We ran HSE06 on a nearest-neighbor V_Ge–Hᵢ pair in Ge (at the measured lattice, charge -2, spin 1/2, about Cs symmetry, nucleus: Ge with 4 Ge at 2.46 to 2.54 Å, 2.54 Å from the atom with the most spin, mean of 2 alike) (remark: probably depends on the cell's size; sensitive to the k-mesh; the isotropic part lacks core polarization) and found that its isotropic hyperfine coupling A_iso of the ⁷³Ge nucleus is -26.3 MHz and its ⁷³Ge dipolar hyperfine constant T (A∥ = a_iso + 2T) is -3.47 MHz.